Computed values

compound & space group & theory & lattice constant a [Å] & lattice constant c [Å] \\
\hline
PbCdSeTe & R3m & DFT (r2SCAN) & 4.483 & 23.11 \\
In$_{2}$AlP$_{2}$As & P3m1 & DFT (r2SCAN) & 4.117 & 20.25 \\